Computed values

r2SCAN+rVV10 gives Tl3NpPu2Te6 [C2/m] a calculated band gap of 0.6 eV. r2SCAN meta-GGA gives Cu1 Ni1 Te3 [Cmc2₁] a formation energy of -0.1 eV/atom.